crystal & symmetry & system & functional & remark & result \\
\hline
4H-SiC & P63mc & O on C's site next to a vacancy of C, on the hexagonal site of C and the quasi-cubic site of C, net spin 0 μB at charge 0 and 1 μB at charge -1, in a metastable form at charge 0 & HSE06 & - & ΔQ (0/-1) 1.03 amu^½ Å; largest single-atom relaxation between charge states 0 and -1 0.08 Å \\
rutile TiO$_2$ & P4$_2$/mnm, No. 136 & hydrogen at an interstitial site, total magnetization (μB): 0 for q = +1, 1 for q = 0 & DD-r2SCAN & depends on the cell's size & ΔQ (+1/0) 2.32 amu^½ Å; largest single-atom relaxation between charge states +1 and 0 0.12 Å \\
vacancy on the Ga site near the interface of Al$_2$SiO$_5$ and GaN (0001) & - & 6.1 Å into GaN from interface 1, Ga-face GaN (0001) / Al$_2$SiO$_5$, 4-fold N coordination & HSE06 & one site in one model; the defect moves or rebonds away from this site; not converged with the cell's size; this method missed its lab check; includes rebonding & ΔQ (+3/0) 12.4 amu^½ Å \\
hexagonal La$_2$O$_3$ & P-3m1, No. 164 & copper replacing lanthanum, total magnetization (μB): 1 for q = -1, 0 for q = -2 & HSE06 & it has rearranged away from the named sites & ΔQ (-1/-2) 7.83 amu^½ Å; largest single-atom relaxation between charge states -1 and -2 1.13 Å \\
Si$_2$N$_2$O & Cmc2$_1$, No. 36 & scandium replacing silicon, total magnetization (μB): 2 for q = +1, 1 for q = 0 & DD-r2SCAN & - & ΔQ (+1/0) 1.29 amu^½ Å; largest single-atom relaxation between charge states +1 and 0 0.13 Å \\
interstitial O atom in the vicinity of the a-HfO$_2$/a-Al$_2$O$_3$ interface & - & distance to interface 2 = 5.1 Å, in a-Al$_2$O$_3$, CN(O) = 2 at q = +2, CN(Al) = 3 at q = -2 & HSE06 & one site in one model; a metastable level; the defect moves or rebonds away from this site; this method missed its lab check; includes rebonding & ΔQ (0/-1) 6.8 amu^½ Å \\
alpha-GaN & - & oxygen–vacancy defect pair (O$_{\mathrm{N}}$–V$_{\mathrm{Ga}}$), total magnetization (μB): 2 for q = 0, 1 for q = -1 & HISS & the spin is unsure & ΔQ (0/-1) 1.80 amu^½ Å; largest single-atom relaxation between charge states 0 and -1 0.11 Å \\
zinc-blende ZnSe & - & tin replacing zinc, total magnetization (μB): 0 for q = +2, 1 for q = +1 & DD-r2SCAN & - & ΔQ (+2/+1) 3.08 amu^½ Å; largest single-atom relaxation between charge states +2 and +1 0.14 Å \\
P vacancy near the interface of Al$_2$O$_3$ on InP(001) with In surface termination & - & 1.9 Å into the InP from interface 2, the lower cation-terminated (001) face of InP against Al2O3, at a site bonded to 4 In & HSE06 & one site in one model; the defect moves or rebonds away from this site; includes a wider rearrangement of the stack; this method missed its lab check; includes rebonding & ΔQ (+3/+1) 18.7 amu^½ Å \\
alpha-quartz SiO$_2$ & P3$_2$21, No. 154 & vacancy–hydrogen defect pair (V$_{\mathrm{Si}}$–H$_{\mathrm{i}}$), spin-polarized, total moment 1 μB at charge state 0 and 0 μB at charge state -1, not the lowest-energy structure but a metastable one at charge state -1 & DD-r2SCAN & - & ΔQ (0/-1) 6.80 amu^½ Å; largest single-atom relaxation between charge states 0 and -1 1.03 Å \\
rutile GeO$_2$ & - & platinum replacing germanium, total magnetization (μB): 1 for q = +1, 0 for q = 0 & HSE06 & - & ΔQ (+1/0) 0.83 amu^½ Å; largest single-atom relaxation between charge states +1 and 0 0.05 Å \\
cubic Y$_2$O$_3$ & Ia-3, No. 206 & yttrium-site vacancy, Y site with 6 O ligands, mean bond length 2.28 Å, net spin moment 3 μB when the charge is +2 and 2 μB when it is +1 & DD-r2SCAN & the spin is unsure & ΔQ (+2/+1) 2.74 amu^½ Å; largest single-atom relaxation between charge states +2 and +1 0.18 Å \\
beta-Ga$_2$O$_3$ & C2/m, No. 12 & molybdenum replacing gallium, Ga site with 6 O ligands, mean bond length 2.00 Å, net spin moment 1 μB when the charge is +2 and 2 μB when it is +1 & r²SCAN & - & ΔQ (+2/+1) 1.69 amu^½ Å; largest single-atom relaxation between charge states +2 and +1 0.11 Å \\
C & Fd-3m, No. 227 & arsenic–hydrogen defect pair (As$_{\mathrm{C}}$–H$_{\mathrm{i}}$), spin-polarized, total moment 1 μB at charge state +1 and 0 μB at charge state 0, not the lowest-energy structure but a metastable one at charge state +1 & HISS & the pair isn't bound at some charges & ΔQ (+1/0) 1.03 amu^½ Å; largest single-atom relaxation between charge states +1 and 0 0.11 Å \\
ferroelectric orthorhombic HfO$_2$ & - & tungsten replacing hafnium, total magnetization (μB): 1 for q = -3, 0 for q = -4 & HSE06 & - & ΔQ (-3/-4) 7.76 amu^½ Å; largest single-atom relaxation between charge states -3 and -4 0.48 Å \\
rutile SnO$_2$ & P4$_2$/mnm, No. 136 & tin-site vacancy, total magnetization (μB): 1 for q = -3, 0 for q = -4 & DD-r2SCAN & an unsure charge correction & ΔQ (-3/-4) 3.01 amu^½ Å; largest single-atom relaxation between charge states -3 and -4 0.20 Å \\
beta-Si3N4 & P63/m & C on Si's site next to Ge on Si's site, net spin 1 μB at charge -1 and 0 μB at charge -2 & HSE06 & - & ΔQ (-1/-2) 2.26 amu^½ Å; largest single-atom relaxation between charge states -1 and -2 0.39 Å \\
ordered Hf$_{0.5}$Zr$_{0.5}$O$_2$ & Pc, No. 7 & tantalum–hydrogen defect pair (Ta$_{\mathrm{Hf}}$–H$_{\mathrm{i}}$), total magnetization (μB): 0 for q = +2, 1 for q = +1 & DD-r2SCAN & one charge is never the lowest (negative U); the pair isn't bound at some charges & ΔQ (+2/+1) 1.66 amu^½ Å; largest single-atom relaxation between charge states +2 and +1 0.13 Å \\
interstitial F atom in the vicinity of the a-HfO$_2$/a-In$_3$GaZn$_2$O$_8$ interface & - & z = 0.6 Å into a-HfO$_2$ (z = 0 at interface 2), nearest bonded atoms 1 Hf at q = +1 and 2 Hf at q = -1 & HSE06 & one site in one model; a metastable level; includes a wider rearrangement of the stack; involves a charge at which the stack's own anions bond to each other; not converged with the cell's size; this method missed its lab check; includes rebonding & ΔQ (+1/0) 18.1 amu^½ Å \\
CaF$_2$ & Fm-3m, No. 225 & lanthanum replacing calcium, spin-polarized, total moment 1 μB at charge state 0 and 0 μB at charge state -1, not the lowest-energy structure but a metastable one at charge state 0 & HISS & - & ΔQ (0/-1) 2.47 amu^½ Å; largest single-atom relaxation between charge states 0 and -1 0.32 Å \\
wurtzite ZnO & - & nitrogen–vacancy defect pair (N$_{\mathrm{O}}$–V$_{\mathrm{Zn}}$), spin-polarized, total moment 1 μB at charge state 0 and 2 μB at charge state -1, not the lowest-energy structure but a metastable one at charge state 0 & HSE06 & one charge is never the lowest (negative U); may be a broken-symmetry spin state & ΔQ (0/-1) 2.55 amu^½ Å; largest single-atom relaxation between charge states 0 and -1 0.15 Å \\
α-Al$_2$O$_3$ & R-3c, No. 167 & carbon replacing oxygen, total magnetization (μB): 1 for q = +1, 2 for q = 0 & DD-r2SCAN & one charge is never the lowest (negative U) & ΔQ (+1/0) 3.92 amu^½ Å; largest single-atom relaxation between charge states +1 and 0 0.67 Å \\
N_O near the a-Al$_2$O$_3$/a-In$_3$GaZn$_2$O$_8$ interface & - & a-In$_3$GaZn$_2$O$_8$ side, 2.4 Å from interface 1, local coordination 2 Ga + 1 Zn & HSE06 & one site in one model; a metastable level; the glass itself may hold the carrier; includes a wider rearrangement of the stack; not converged with the cell's size; this method missed its lab check; includes rebonding & ΔQ (+3/+2) 24.0 amu^½ Å \\
monoclinic ZrO2 & P21/c & interstitial Zr, net spin 1 μB at charge +1 and 0 μB at charge 0 & DD-r2SCAN & - & ΔQ (+1/0) 1.94 amu^½ Å; largest single-atom relaxation between charge states +1 and 0 0.15 Å \\